Computed values

With r2SCAN meta-GGA, we obtain for MgLa2SnO6 (R-3) (+0.8% uniaxial strain along [0001]) a cell volume per atom of 13.0 Å3/atom.
With DFT (PBEsol), we obtain for Fr<sub>2</sub>AsOCl<sub>3</sub>F<sub>2</sub> (Cm, monoclinic) a cell volume per atom of 27.0 Å3/atom.
Calculations on Nb<sub>2</sub>S (P4/nmm, tetragonal) with rVV10 yield a cell volume per atom of 18.0 Å3/atom.
Calculations on ZrSn<sub>2</sub>S<sub>2</sub>Se<sub>4</sub> (P-3m1, trigonal) with rVV10 yield a cell volume per atom of 25.8 Å3/atom.